Computed values

monoclinic Nb4NiPt (P2/m, no. 10)
functional: r2SCAN
ρ_calc: 10.70 g/cm^3
mean nearest-neighbour (NN) spacing: 2.716 Å
mean interatomic distance between platinum and its 12 nearest neighbouring atoms: 2.804 Å
mean interatomic distance between nickel and its 12 nearest neighbouring atoms: 2.803 Å

rhombohedral Mo3Si4C7 (R3m, no. 160)
functional: PBEsol
near-Fermi-level density of states (DOS, window half-width ≈ 0.4 eV): 0.357 states/eV per atom

MgRuSi4 (Fmmm), neutral Si-on-Ru antisite, 24-atom cell, from the pure elements
functional: r2SCAN
formation energy: 5.8 eV

triclinic ordered ReS1.5Se0.5 (P-1, no. 2), sheet, 2 layers thick
functional: N12-SX
VBM depth below vacuum: 6.0 eV

Sn6GeSi9 (Cm), P substituting for Si (site 8 of 9), 1 in 27
functional: PET-MAD-S 1.6 (machine-learned potential)
substitutional energy: 0.4 eV

Li3Tl12S2F13 (P1), far pair
functional: HSE06
remark: doubtful: it includes the strain energy of another functional's geometry
E_int of the pair (< 0 for attraction): -3.941 eV

tetragonal Rb2K2Mg4BiSb3 (I4mm, no. 107)
functional: PBEsol0
theoretical band gap: 2.1 eV

orthorhombic rubidium iodate (RbIO3) (Pmn21, no. 31), oxygen-site fluorine (2-fold site), 1 out of 24
functional: PBEsol+D3
remark: doubtful: it includes the strain energy of another functional's geometry
substitutional energy: -1.3 eV

TiSnPtSe6 (P312)
functional: vdW-DF2
theoretical band gap: 0.0 eV

rhombohedral SrNi2Ge (11-20) surface (R-3m, no. 166), 8.2 Å thick layer
functional: HSE06
near-Fermi-level density of states (DOS, window half-width ≈ 0.2 eV): 0.556 states/eV per atom

stannite BeCu2SnS4
functional: HSE06
theoretical max. energy gap near EF: 1.303 eV
theoretical HOMO-LUMO gap: 1.303 eV

tetragonal YbMn2Ge2 (100) surface (I4/mmm, no. 139), 3.9 Å thick layer
functional: PBEsol
remark: doubtful
near-Fermi-level density of states (DOS, window half-width ≈ 0.2 eV): 1.264 states/eV per atom
near-EF spin polarization: -23.52 %